Computed values

Fe + Sn system (two neutral atoms in free space), head-on impact, CM-frame energies, lowest electronic state obtained; scalar-relativistic r²SCAN (remark: not checked against measurements); closest-approach distance at 1 eV: 1.892 Å; closest-approach distance at 3 eV: 1.796 Å; closest-approach distance at 10 eV: 1.605 Å; closest-approach distance at 30 eV: 1.374 Å; closest-approach distance at 100 eV: 1.103 Å; closest-approach distance at 300 eV: 0.851 Å
Si + Ag system (two neutral atoms in free space), head-on impact, CM-frame energies, lowest electronic state obtained; scalar-relativistic ωB97M-V (remark: not checked against measurements); closest-approach distance at 1 eV: 1.799 Å; closest-approach distance at 3 eV: 1.689 Å; closest-approach distance at 10 eV: 1.491 Å; closest-approach distance at 30 eV: 1.259 Å; closest-approach distance at 100 eV: 1.004 Å; closest-approach distance at 300 eV: 0.779 Å
Y + Rh system (two neutral atoms in free space), head-on impact, CM-frame energies, lowest electronic state obtained; scalar-relativistic PBE0 (remark: not checked against measurements); closest-approach distance at 1000 eV: 0.670 Å; closest-approach distance at 3000 eV: 0.4749 Å
He + Ar system (two neutral atoms in free space), head-on impact, CM-frame energies, lowest electronic state obtained; scalar-relativistic CCSD(T) (remark: the same calculation in r2SCAN missed its lab check on noble gases' repulsion below 80 eV); closest-approach distance at 1 eV: 1.872 Å; closest-approach distance at 3 eV: 1.576 Å; closest-approach distance at 10 eV: 1.226 Å; closest-approach distance at 30 eV: 0.862 Å; closest-approach distance at 100 eV: 0.548 Å; closest-approach distance at 300 eV: 0.359 Å
Mn + Sb system (two neutral atoms in free space), head-on impact, CM-frame energies, lowest electronic state obtained; scalar-relativistic ωB97M-V (remark: not checked against measurements); closest-approach distance at 1000 eV: 0.615 Å; closest-approach distance at 3000 eV: 0.4377 Å
Kr + Ir system (two neutral atoms in free space), head-on impact, CM-frame energies, lowest electronic state obtained; scalar-relativistic r²SCAN (remark: not checked against measurements; lacks spin-orbit coupling, which matters here); closest-approach distance at 1 eV: 2.171 Å; closest-approach distance at 3 eV: 1.930 Å; closest-approach distance at 10 eV: 1.690 Å; closest-approach distance at 30 eV: 1.448 Å; closest-approach distance at 100 eV: 1.178 Å
Li + Hg system (two neutral atoms in free space), head-on impact, CM-frame energies, lowest electronic state obtained; scalar-relativistic ωB97M-V (remark: not checked against measurements); closest-approach distance at 1 eV: 2.006 Å; closest-approach distance at 3 eV: 1.713 Å; closest-approach distance at 10 eV: 1.358 Å; closest-approach distance at 30 eV: 1.064 Å; closest-approach distance at 100 eV: 0.780 Å; closest-approach distance at 300 eV: 0.554 Å
K + La system (two neutral atoms in free space), head-on impact, CM-frame energies, lowest electronic state obtained; scalar-relativistic ωB97M-V (remark: not checked against measurements); closest-approach distance at 1000 eV: 0.604 Å; closest-approach distance at 3000 eV: 0.4162 Å
an isolated pair of neutral Zn and Mo atoms, lowest electronic state found, head-on collision, by centre-of-mass energy; scalar-relativistic Hartree-Fock (remark: not checked against measurements); closest-approach distance at 1000 eV: 0.610 Å; closest-approach distance at 3000 eV: 0.4329 Å
Nb + Re system (two neutral atoms in free space), head-on impact, CM-frame energies, lowest electronic state obtained; scalar-relativistic CCSD(T) (remark: not checked against measurements; less sure, as one determinant describes the pair poorly); closest-approach distance at 300 eV: 0.939 Å
an isolated pair of neutral Tc and Ir atoms, lowest electronic state found, head-on collision, by centre-of-mass energy; scalar-relativistic CCSD(T) (remark: not checked against measurements; lacks spin-orbit coupling, which matters here); closest-approach distance at 10 eV: 1.562 Å; closest-approach distance at 30 eV: 1.392 Å; closest-approach distance at 100 eV: 1.172 Å
Mg + Cr system (two neutral atoms in free space), head-on impact, CM-frame energies, lowest electronic state obtained; scalar-relativistic CCSD(T) (remark: not checked against measurements); closest-approach distance at 1000 eV: 0.4223 Å; closest-approach distance at 3000 eV: 0.2726 Å
La + Bi system (two neutral atoms in free space), head-on impact, CM-frame energies, lowest electronic state obtained; scalar-relativistic CCSD(T) (remark: not checked against measurements; lacks spin-orbit coupling, which matters here); closest-approach distance at 1 eV: 2.282 Å; closest-approach distance at 3 eV: 2.181 Å; closest-approach distance at 10 eV: 1.970 Å; closest-approach distance at 30 eV: 1.700 Å; closest-approach distance at 100 eV: 1.361 Å
P + Pd system (two neutral atoms in free space), head-on impact, CM-frame energies, lowest electronic state obtained; scalar-relativistic LDA (remark: not checked against measurements); closest-approach distance at 1 eV: 1.603 Å; closest-approach distance at 3 eV: 1.542 Å; closest-approach distance at 10 eV: 1.409 Å; closest-approach distance at 30 eV: 1.225 Å; closest-approach distance at 100 eV: 0.994 Å; closest-approach distance at 300 eV: 0.779 Å
an isolated pair of neutral P and Mn atoms, lowest electronic state found, head-on collision, by centre-of-mass energy; scalar-relativistic LDA (remark: not checked against measurements); closest-approach distance at 1000 eV: 0.4558 Å; closest-approach distance at 3000 eV: 0.301 Å
Lu + Os system (two neutral atoms in free space), head-on impact, CM-frame energies, lowest electronic state obtained; scalar-relativistic r²SCAN (remark: not checked against measurements); closest-approach distance at 300 eV: 0.972 Å; closest-approach distance at 1000 eV: 0.753 Å; closest-approach distance at 3000 eV: 0.575 Å
Na + Mo system (two neutral atoms in free space), head-on impact, CM-frame energies, lowest electronic state obtained; scalar-relativistic Hartree-Fock (remark: not checked against measurements); closest-approach distance at 1 eV: 2.369 Å; closest-approach distance at 3 eV: 1.998 Å; closest-approach distance at 10 eV: 1.603 Å; closest-approach distance at 30 eV: 1.293 Å; closest-approach distance at 100 eV: 0.968 Å; closest-approach distance at 300 eV: 0.702 Å
Sc + Pt system (two neutral atoms in free space), head-on impact, CM-frame energies, lowest electronic state obtained; scalar-relativistic PBE0 (remark: not checked against measurements); closest-approach distance at 300 eV: 0.852 Å; closest-approach distance at 1000 eV: 0.632 Å; closest-approach distance at 3000 eV: 0.4496 Å
Zn + Zr system (two neutral atoms in free space), head-on impact, CM-frame energies, lowest electronic state obtained; scalar-relativistic Hartree-Fock (remark: not checked against measurements); closest-approach distance at 1 eV: 2.339 Å; closest-approach distance at 3 eV: 2.051 Å; closest-approach distance at 10 eV: 1.693 Å; closest-approach distance at 30 eV: 1.373 Å; closest-approach distance at 100 eV: 1.064 Å; closest-approach distance at 300 eV: 0.820 Å
an isolated pair of neutral Xe and Au atoms, lowest electronic state found, head-on collision, by centre-of-mass energy; scalar-relativistic MP2 (remark: not checked against measurements); closest-approach distance at 3000 eV: 0.573 Å
Si + Cu system (two neutral atoms in free space), head-on impact, CM-frame energies, lowest electronic state obtained; scalar-relativistic PBE0 (remark: not checked against measurements); closest-approach distance at 1000 eV: 0.4611 Å; closest-approach distance at 3000 eV: 0.3076 Å
Be + P system (two neutral atoms in free space), head-on impact, CM-frame energies, lowest electronic state obtained; scalar-relativistic LDA (remark: not checked against measurements); closest-approach distance at 1 eV: 1.453 Å; closest-approach distance at 3 eV: 1.364 Å; closest-approach distance at 10 eV: 1.167 Å; closest-approach distance at 30 eV: 0.907 Å; closest-approach distance at 100 eV: 0.622 Å; closest-approach distance at 300 eV: 0.4274 Å
an isolated pair of neutral Cr and Cs atoms, lowest electronic state found, head-on collision, by centre-of-mass energy; scalar-relativistic MP2 (remark: not checked against measurements; less sure, as one determinant describes the pair poorly); closest-approach distance at 1 eV: 2.400 Å; closest-approach distance at 3 eV: 2.081 Å; closest-approach distance at 30 eV: 1.432 Å; closest-approach distance at 300 eV: 0.872 Å
Ge + Kr system (two neutral atoms in free space), head-on impact, CM-frame energies, lowest electronic state obtained; scalar-relativistic LDA (remark: not checked against measurements); closest-approach distance at 1 eV: 2.140 Å; closest-approach distance at 3 eV: 1.931 Å; closest-approach distance at 10 eV: 1.652 Å; closest-approach distance at 30 eV: 1.378 Å; closest-approach distance at 100 eV: 1.075 Å; closest-approach distance at 300 eV: 0.824 Å